Calculated properties

Compound & Symmetry & Case & Functional & Remark & Quadrupole coupling eQVzz/h of ¹¹⁵In [MHz] & Net spin on the atom (in its Voronoi cell) [electrons] \\
\hline
bixbyite In2O3 & - & sulfur dopant on an oxygen site (S_O), charge +3, spin 1/2, about C1 symmetry, nucleus: In with 6 O at 2.11 to 2.22 Å, 4.84 Å from the atom with the most spin & DD-PBE0 on HSE06 geometries & this charge is never the stable one & -109 & 0.001 \\
ZnGaInO4 & No. 10 & fluorine–fluorine defect pair (F_O–F_i), Ga and Zn ordered in rows, charge +1, spin 1/2, on the O site with 2 Ga and 2 Zn at a mean 1.99 Å, about C1 symmetry, nucleus: In with 6 O at 2.16 to 2.23 Å, 5.15 Å from the atom with the most spin & r2SCAN on HSE06 geometries & - & 179 & -0.001 \\